GaN(10-10), with one NH2 on each top Ga and one H on each top N, after replacing 6.1 NH2 per nm² by Cl, reaction NH2(surface) + 1/2 Cl2(g) → Cl(surface) + 1/2 N2(g) + H2(g), 0.99 nm² cell by r2SCAN+rVV10 (remark: not checked against measurements) → mean energy change of the reaction on going from zero to this coverage -0.87 eV
initially bare 4H-SiC(11-20), after adsorbing 7.5 Cl per nm², reaction HCl(g) → Cl(surface) + 1/2 H2(g), 1.07 nm² cell by HSE06//r2SCAN+rVV10 (remark: r2SCAN+rVV10 missed its lab check on metals) → mean energy change of the reaction on going from zero to this coverage -1.08 eV
diamond(111), with one H on each top C atom, after adsorbing 1.1 HF per nm², reaction HF(g) → HF(surface, split or whole), surface unit cell of 0.88 nm² by RPBE//r2SCAN+rVV10 (remark: r2SCAN+rVV10 missed its lab check on metals; a rebuilt layer, which a real surface needn't reach; this coverage is unstable against its neighbours, or a lower structure was missed) → mean energy change of the reaction on going from zero to this coverage 2.97 eV